First-principles data

Be1 Hg4 Mg1 S6 (Cm, monoclinic) / DFT (LDA) (remark: doubtful: it includes the strain energy of another functional's geometry) / enthalpy of mixing ΔH$_{mix}$ from the Cmc21 end members MgHg$_2$S$_3$ and BeHg$_2$S$_3$: 6.085 meV atom⁻¹